Relaxed structures from a DFT study of these cases:
- the reaction Hf* + F* + H2(g) → HfH* + HF(g) at a top Hf atom (originally bonded to 6 F) on HfF4(-111)
- the reaction HfH* + 3 F* → Hf vacancy + HfHF3(g) at a top Hf atom (originally bonded to 6 F) on HfF4(-111)
- the reaction Hf* + 4 F* → Hf vacancy + HfF4(g) at a top Hf atom (originally bonded to 6 F) on HfF4(-111)
- the reaction Hf* + 4 F* + H2(g) → Hf vacancy + HfHF3(g) + HF(g) at a top Hf atom (originally bonded to 6 F) on HfF4(-111)
- the etch reaction HfF4(s) + H2(g) → HfHF3(g) + HF(g) of bulk HfF4 (C2/c)
- the reaction Hf* + F* + SiH4(g) → HfH* + SiH3F(g) at a top Hf atom (originally bonded to 6 F) on HfF4(-111)
- the reaction Hf* + 4 F* + SiH4(g) → Hf vacancy + HfHF3(g) + SiH3F(g) at a top Hf atom (originally bonded to 6 F) on HfF4(-111)
- a top Hf atom (originally bonded to 6 F) carrying 1 H (the surface has 1 F fewer) on HfF4(-111)

They can include metastable forms and reference structures, such as a clean host or a free molecule. Learned potentials proposed many of the starting structures, and made any amorphous part.

A slab (F155HHf39), relaxed in r2SCAN+rVV10 with the first 69 atoms held:
195
Lattice="12.5099 0 0 -5.5877 14.193 0 0 0 35" pbc="T T F"
F 2.806 2.562 6
F 9.289 7.303 6.003
F 3.25 12.025 6.001
F 7.399 2.317 6.46
F 1.357 7.042 6.458
F 7.832 11.774 6.458
F 9.179 4.508 6.99
F 3.135 9.234 7.002
F -2.896 13.965 7
Hf 2.873 1.562 7.592
Hf 9.352 6.297 7.591
Hf 3.318 11.026 7.593
F 4.962 1.694 7.654
F -1.068 6.424 7.657
F 5.406 11.157 7.656
F 10.967 2.08 7.878
F 4.935 6.812 7.878
F -1.099 11.543 7.879
F 0.926 1.595 8.066
F 7.404 6.326 8.066
F 1.37 11.058 8.068
Hf 6.797 2.468 8.224
Hf 0.766 7.2 8.225
Hf 7.242 11.93 8.226
F 5.95 4.295 8.403
F -0.084 9.026 8.404
F 6.392 13.757 8.407
F 2.838 3.26 8.813
F 9.318 7.992 8.816
F 3.283 12.723 8.813
F 7.476 0.687 8.967
F 1.449 5.42 8.967
F 7.925 10.15 8.967
F 8.323 3.148 9.326
F 2.291 7.88 9.329
F -3.742 12.61 9.329
F 3.163 0.768 9.55
Hf 11.789 1.54 9.489
F 9.638 5.498 9.549
Hf 5.758 6.271 9.489
Hf -0.275 11.001 9.49
F 3.607 10.232 9.551
F 9.937 0.584 9.859
F 3.909 5.311 9.859
F -2.126 10.045 9.86
F 5.786 2.323 10.029
F 0.604 3.093 10.028
F -0.245 7.053 10.029
F 7.082 7.824 10.027
F 6.231 11.78 10.029
F 1.05 12.554 10.03
F 10.603 3.17 10.136
F 4.571 7.9 10.135
F -1.461 12.632 10.136
F 0.861 0.434 10.394
F 7.336 5.162 10.395
F 1.303 9.893 10.395
Hf 2.266 4.192 10.596
Hf 8.743 8.924 10.597
Hf 2.71 13.655 10.597
F 3.833 2.986 11.087
Hf 9.09 4.203 11.057
F -2.197 7.72 11.088
Hf 3.058 8.934 11.057
F 4.281 12.452 11.087
Hf -2.975 13.665 11.057
F 6.87 0.623 11.476
F 0.838 5.354 11.476
F 7.316 10.086 11.477
F 11.546 1.487 11.616
F 5.509 6.217 11.616
F -0.526 10.937 11.624
F 4.399 0.501 11.699
F -1.63 5.229 11.691
F 4.84 9.963 11.698
F 7.498 3.022 11.784
F 1.459 7.761 11.788
F -4.569 12.489 11.785
Hf 5.531 2.192 12.038
Hf -0.5 6.922 12.041
Hf 5.977 11.652 12.043
F 9.229 0.401 12.237
F 3.197 5.131 12.24
F -2.841 9.861 12.249
F 1.705 3.042 12.295
F 8.182 7.767 12.283
F 2.148 12.501 12.296
F 9.872 3.011 12.582
F 3.839 7.742 12.585
F -2.193 12.468 12.583
F 2.08 0.611 12.655
F 8.554 5.336 12.655
F 2.52 10.068 12.661
F 5.465 4.085 12.853
F -0.583 8.809 12.891
F 5.907 13.548 12.858
Hf 10.634 1.264 13.446
F 3.925 2.245 13.424
F -2.105 6.951 13.412
F 4.363 11.709 13.42
Hf 4.603 5.993 13.454
Hf -1.438 10.724 13.465
F 0.117 1.549 13.845
F 6.297 1.581 13.814
F 0.275 6.313 13.816
F 6.594 6.29 13.838
F 6.734 11.029 13.81
F 0.557 10.991 13.86
Hf 2.058 2.109 14.178
Hf 8.537 6.849 14.163
Hf 2.499 11.565 14.177
F 8.715 1.529 14.31
F 2.689 6.272 14.318
F -3.336 11.012 14.34
F 1.417 4.043 14.511
F 7.922 8.779 14.497
F 1.829 13.49 14.512
F 10.744 2.78 14.93
F -1.312 12.253 14.938
F 2.688 0.231 15.004
F 9.175 4.979 15.007
F 4.713 7.502 14.952
F 3.158 9.696 15.011
F 10.744 0.125 15.17
F 4.723 4.845 15.172
F -1.374 9.601 15.223
Hf 7.209 1.141 15.634
Hf 1.187 5.877 15.64
F 3.47 2.508 15.737
F -2.569 7.276 15.706
Hf 7.651 10.604 15.654
F 3.918 11.973 15.729
F 5.32 0.185 15.782
F -0.695 4.9 15.766
F 5.802 9.607 15.773
F 1.037 2.1 16.01
F 7.517 6.826 15.996
F 1.494 11.529 16.017
F 6.028 2.737 16.1
F -0.021 7.458 16.101
F 6.471 12.21 16.069
F 2.669 4.747 16.448
F 3.09 14.191 16.434
F 8.624 2.572 16.534
Hf 10.114 3.951 16.512
F 2.585 7.321 16.549
Hf 4.093 8.685 16.534
Hf -1.959 13.41 16.526
F -3.479 9.43 16.563
F -3.439 12.021 16.581
Hf 4.384 3.822 17.119
Hf -1.661 8.548 17.132
Hf 4.829 13.306 17.089
F 12.154 0.217 17.324
F 11.397 2.608 17.436
F 6.116 4.939 17.353
F 0.089 9.658 17.364
F -0.653 12.064 17.433
F 2.105 0.236 17.471
F 8.568 4.925 17.482
F 5.371 7.333 17.464
F 2.579 9.689 17.503
H 7.241 10.45 17.483
F 6.878 0.892 17.634
F 0.851 5.618 17.636
Hf 7.3 6.526 18.037
F 4.374 0.168 18.15
Hf 0.791 1.807 18.062
F 2.614 2.709 18.084
F -1.653 4.931 18.117
F 9.184 7.342 18.072
F 4.888 9.685 18.116
Hf 1.245 11.262 18.07
F 3.067 12.173 18.081
F 9.976 0.277 18.524
F 5.189 2.58 18.62
F 3.943 4.968 18.566
F -0.8 7.335 18.635
F -2.087 9.703 18.575
F 5.682 12.096 18.575
F 7.079 8.42 19.004
F 0.417 3.587 19.21
F 0.874 13.048 19.217
Hf 6.519 10.369 19.306
Hf 5.904 0.827 19.475
Hf -0.131 5.564 19.473
F 0.732 0.931 19.717
F 7.184 5.765 19.744
F 1.201 10.403 19.735
F 8.103 11.156 19.931
F 7.4 1.549 20.35
F 1.357 6.252 20.386
F 5.462 10.115 20.847
F 4.671 0.645 20.883
F -1.394 5.357 20.851

A slab (F155HHf39), relaxed in r2SCAN+rVV10 with the first 69 atoms held:
195
Lattice="12.5099 0 0 -5.5877 14.193 0 0 0 35" pbc="T T F"
F 2.806 2.562 6
F 9.289 7.303 6.003
F 3.25 12.025 6.001
F 7.399 2.317 6.46
F 1.357 7.042 6.458
F 7.832 11.774 6.458
F 9.179 4.508 6.99
F 3.135 9.234 7.002
F -2.896 13.965 7
Hf 2.873 1.562 7.592
Hf 9.352 6.297 7.591
Hf 3.318 11.026 7.593
F 4.962 1.694 7.654
F -1.068 6.424 7.657
F 5.406 11.157 7.656
F 10.967 2.08 7.878
F 4.935 6.812 7.878
F -1.099 11.543 7.879
F 0.926 1.595 8.066
F 7.404 6.326 8.066
F 1.37 11.058 8.068
Hf 6.797 2.468 8.224
Hf 0.766 7.2 8.225
Hf 7.242 11.93 8.226
F 5.95 4.295 8.403
F -0.084 9.026 8.404
F 6.392 13.757 8.407
F 2.838 3.26 8.813
F 9.318 7.992 8.816
F 3.283 12.723 8.813
F 7.476 0.687 8.967
F 1.449 5.42 8.967
F 7.925 10.15 8.967
F 8.323 3.148 9.326
F 2.291 7.88 9.329
F -3.742 12.61 9.329
F 3.163 0.768 9.55
Hf 11.789 1.54 9.489
F 9.638 5.498 9.549
Hf 5.758 6.271 9.489
Hf -0.275 11.001 9.49
F 3.607 10.232 9.551
F 9.937 0.584 9.859
F 3.909 5.311 9.859
F -2.126 10.045 9.86
F 5.786 2.323 10.029
F 0.604 3.093 10.028
F -0.245 7.053 10.029
F 7.082 7.824 10.027
F 6.231 11.78 10.029
F 1.05 12.554 10.03
F 10.603 3.17 10.136
F 4.571 7.9 10.135
F -1.461 12.632 10.136
F 0.861 0.434 10.394
F 7.336 5.162 10.395
F 1.303 9.893 10.395
Hf 2.266 4.192 10.596
Hf 8.743 8.924 10.597
Hf 2.71 13.655 10.597
F 3.833 2.986 11.087
Hf 9.09 4.203 11.057
F -2.197 7.72 11.088
Hf 3.058 8.934 11.057
F 4.281 12.452 11.087
Hf -2.975 13.665 11.057
F 6.87 0.623 11.476
F 0.838 5.354 11.476
F 7.316 10.086 11.477
F 11.542 1.486 11.617
F 5.512 6.219 11.617
F -0.522 10.949 11.618
F 4.4 0.501 11.7
F -1.634 5.233 11.699
F 4.845 9.964 11.699
F 7.499 3.023 11.784
F 1.466 7.754 11.785
F -4.568 12.488 11.783
Hf 5.532 2.191 12.04
Hf -0.5 6.923 12.04
Hf 5.977 11.654 12.039
F 9.228 0.401 12.242
F 3.197 5.131 12.238
F -2.836 9.862 12.242
F 1.704 3.046 12.297
F 8.183 7.774 12.294
F 2.15 12.509 12.296
F 9.872 3.011 12.584
F 3.84 7.742 12.584
F 2.522 10.08 12.648
F -2.194 12.473 12.584
F 2.078 0.616 12.651
F 8.556 5.346 12.65
F 5.466 4.084 12.85
F -0.566 8.816 12.851
F 5.909 13.548 12.854
F 3.925 2.246 13.425
F -2.107 6.978 13.427
F 4.37 11.706 13.424
Hf 10.635 1.262 13.455
Hf 4.602 5.991 13.452
Hf -1.431 10.724 13.453
F 0.117 1.55 13.844
F 6.303 1.584 13.818
F 0.269 6.315 13.818
F 6.596 6.276 13.844
F 0.562 11.013 13.843
F 6.753 11.057 13.815
Hf 2.056 2.111 14.176
Hf 8.533 6.841 14.175
Hf 2.501 11.575 14.174
F 8.719 1.538 14.32
F 2.685 6.266 14.314
F -3.344 11.002 14.32
F 1.406 4.041 14.516
F 7.891 8.774 14.506
F 1.853 13.506 14.514
F 10.743 2.78 14.939
F 4.711 7.502 14.937
F -1.319 12.24 14.939
F 2.693 0.234 14.992
F 9.165 4.965 14.992
F 3.126 9.697 14.988
F 10.748 0.112 15.172
F 4.713 4.839 15.165
F -1.314 9.573 15.167
Hf 7.217 1.142 15.642
Hf 1.185 5.875 15.641
Hf 7.658 10.6 15.637
F 3.465 2.506 15.739
F -2.567 7.233 15.743
F 5.77 9.632 15.735
F 3.911 11.968 15.736
F 5.331 0.175 15.774
F -0.704 4.907 15.774
F 1.033 2.088 16.009
F 7.508 6.831 16.008
F 1.48 11.556 16.009
F 6.021 2.73 16.104
F -0.014 7.46 16.106
F 6.462 12.185 16.113
F -3.365 9.476 16.444
F 8.696 0.009 16.454
F 8.614 2.585 16.547
Hf 10.105 3.961 16.516
F 2.663 4.743 16.451
F 2.581 7.314 16.54
Hf 4.074 8.694 16.506
Hf -1.958 13.418 16.515
F -3.452 12.043 16.551
Hf 4.381 3.821 17.118
Hf -1.652 8.554 17.118
Hf 4.826 13.277 17.123
F 12.142 0.204 17.347
F 6.108 4.942 17.34
F 0.074 9.67 17.344
F 11.391 2.606 17.437
F 5.36 7.347 17.441
F -0.667 12.068 17.437
F 2.1 0.234 17.464
F 8.576 4.975 17.465
F 2.539 9.69 17.466
F 6.877 0.891 17.638
F 0.847 5.622 17.639
F 7.307 10.322 17.624
F 4.37 0.181 18.136
Hf 0.785 1.807 18.062
F 2.607 2.708 18.083
F -1.66 4.915 18.134
Hf 7.257 6.544 18.061
F 9.075 7.45 18.086
F 4.827 9.682 18.085
Hf 1.236 11.266 18.062
F 3.067 12.161 18.084
F 9.976 0.235 18.568
F 5.184 2.583 18.625
F 3.944 4.971 18.565
F -0.852 7.316 18.626
F -2.096 9.704 18.565
F 5.661 12.054 18.648
F 0.418 3.588 19.212
F 6.886 8.33 19.229
F 0.874 13.051 19.209
Hf 5.895 0.828 19.475
Hf -0.138 5.561 19.476
Hf 6.323 10.289 19.488
F 0.743 0.933 19.718
F 7.212 5.672 19.718
F 1.171 10.398 19.72
F 7.38 1.548 20.367
F 1.342 6.281 20.376
F 7.642 10.963 20.626
H 4.952 9.995 20.664
F 4.657 0.607 20.872
F -1.379 5.356 20.873

A slab (F155HHf39), relaxed in r2SCAN+rVV10 with the first 69 atoms held:
195
Lattice="12.5099 0 0 -5.5877 14.193 0 0 0 35" pbc="T T F"
F 2.806 2.562 6
F 9.289 7.303 6.003
F 3.25 12.025 6.001
F 7.399 2.317 6.46
F 1.357 7.042 6.458
F 7.832 11.774 6.458
F 9.179 4.508 6.99
F 3.135 9.234 7.002
F -2.896 13.965 7
Hf 2.873 1.562 7.592
Hf 9.352 6.297 7.591
Hf 3.318 11.026 7.593
F 4.962 1.694 7.654
F -1.068 6.424 7.657
F 5.406 11.157 7.656
F 10.967 2.08 7.878
F 4.935 6.812 7.878
F -1.099 11.543 7.879
F 0.926 1.595 8.066
F 7.404 6.326 8.066
F 1.37 11.058 8.068
Hf 6.797 2.468 8.224
Hf 0.766 7.2 8.225
Hf 7.242 11.93 8.226
F 5.95 4.295 8.403
F -0.084 9.026 8.404
F 6.392 13.757 8.407
F 2.838 3.26 8.813
F 9.318 7.992 8.816
F 3.283 12.723 8.813
F 7.476 0.687 8.967
F 1.449 5.42 8.967
F 7.925 10.15 8.967
F 8.323 3.148 9.326
F 2.291 7.88 9.329
F -3.742 12.61 9.329
F 3.163 0.768 9.55
Hf 11.789 1.54 9.489
F 9.638 5.498 9.549
Hf 5.758 6.271 9.489
Hf -0.275 11.001 9.49
F 3.607 10.232 9.551
F 9.937 0.584 9.859
F 3.909 5.311 9.859
F -2.126 10.045 9.86
F 5.786 2.323 10.029
F 0.604 3.093 10.028
F -0.245 7.053 10.029
F 7.082 7.824 10.027
F 6.231 11.78 10.029
F 1.05 12.554 10.03
F 10.603 3.17 10.136
F 4.571 7.9 10.135
F -1.461 12.632 10.136
F 0.861 0.434 10.394
F 7.336 5.162 10.395
F 1.303 9.893 10.395
Hf 2.266 4.192 10.596
Hf 8.743 8.924 10.597
Hf 2.71 13.655 10.597
F 3.833 2.986 11.087
Hf 9.09 4.203 11.057
F -2.197 7.72 11.088
Hf 3.058 8.934 11.057
F 4.281 12.452 11.087
Hf -2.975 13.665 11.057
F 6.87 0.623 11.476
F 0.838 5.354 11.476
F 7.316 10.086 11.477
F 11.543 1.488 11.615
F 5.512 6.219 11.618
F -0.522 10.946 11.617
F 4.4 0.501 11.701
F -1.633 5.233 11.698
F 4.843 9.963 11.699
F 7.499 3.023 11.784
F 1.465 7.756 11.786
F -4.564 12.484 11.783
Hf 5.534 2.19 12.043
Hf -0.501 6.922 12.04
Hf 5.977 11.655 12.039
F 9.228 0.403 12.242
F 3.198 5.132 12.238
F -2.835 9.861 12.241
F 1.706 3.048 12.299
F 8.182 7.772 12.29
F 2.147 12.516 12.304
F 2.078 0.617 12.65
F 9.871 3.014 12.585
F 3.838 7.742 12.584
F 2.521 10.082 12.646
F -2.191 12.473 12.582
F 8.556 5.346 12.65
F 5.915 13.548 12.841
F 5.466 4.085 12.851
F -0.567 8.815 12.859
F 3.926 2.247 13.427
F -2.108 6.975 13.425
F 4.37 11.71 13.423
Hf 10.635 1.263 13.454
Hf 4.602 5.991 13.452
Hf -1.431 10.724 13.453
F 0.117 1.555 13.84
F 6.305 1.581 13.822
F 0.269 6.313 13.817
F 6.595 6.279 13.845
F 0.562 11.011 13.842
F 6.745 11.042 13.814
Hf 2.056 2.112 14.176
Hf 8.532 6.843 14.174
Hf 2.501 11.573 14.175
F 8.719 1.543 14.325
F 2.686 6.264 14.314
F -3.347 11.006 14.312
F 1.403 4.042 14.518
F 7.896 8.778 14.497
F 1.872 13.507 14.54
F 10.74 2.781 14.944
F 4.711 7.508 14.935
F -1.317 12.245 14.932
F 2.694 0.237 14.988
F 9.157 4.966 14.994
F 3.14 9.695 14.982
F 10.746 0.104 15.147
F 4.72 4.843 15.17
F -1.333 9.577 15.174
Hf 1.183 5.873 15.639
Hf 7.663 10.606 15.632
Hf 7.224 1.144 15.651
F 3.466 2.508 15.741
F -2.57 7.233 15.74
F 3.904 11.966 15.734
F 5.333 0.176 15.776
F -0.711 4.91 15.774
F 5.788 9.625 15.772
F 1.029 2.089 16.008
F 7.503 6.845 16.009
F 1.476 11.54 16.006
F 6.023 2.73 16.109
F -0.016 7.458 16.102
F 6.462 12.198 16.084
F 2.668 4.746 16.45
F 8.722 0.038 16.493
Hf 10.102 3.966 16.518
F 2.578 7.31 16.537
Hf 4.069 8.689 16.507
F -3.393 9.46 16.46
F -3.445 12.045 16.533
Hf -1.957 13.422 16.512
F 8.607 2.595 16.555
Hf 4.384 3.823 17.122
Hf -1.658 8.55 17.121
Hf 4.841 13.253 17.12
F 12.135 0.199 17.34
F 0.07 9.664 17.341
F 11.381 2.599 17.44
F 6.108 4.949 17.356
F 5.342 7.342 17.444
F -0.67 12.066 17.43
F 2.097 0.235 17.458
F 8.576 4.988 17.466
F 2.531 9.676 17.458
F 6.872 0.885 17.644
F 0.841 5.611 17.633
F 7.322 10.421 17.632
F 4.366 0.178 18.138
Hf 0.781 1.804 18.061
F 2.6 2.708 18.083
F -1.662 4.911 18.143
Hf 7.258 6.564 18.062
F 9.091 7.446 18.091
F 4.807 9.678 18.106
Hf 1.229 11.258 18.061
F 3.058 12.139 18.079
H 5.604 11.994 18.523
F 5.18 2.577 18.628
F 3.938 4.966 18.571
F -0.844 7.315 18.624
F -2.095 9.712 18.559
F 10.033 0.1 18.654
F 0.412 3.584 19.215
F 6.889 8.376 19.173
F 0.864 13.041 19.211
Hf 6.304 10.363 19.439
Hf 5.886 0.818 19.48
Hf -0.134 5.56 19.476
F 0.739 0.929 19.715
F 7.212 5.716 19.731
F 1.175 10.383 19.716
F 7.736 11.206 20.309
F 7.37 1.544 20.37
F 1.362 6.275 20.353
F 5.023 10.233 20.809
F 4.644 0.6 20.875
F -1.368 5.366 20.881
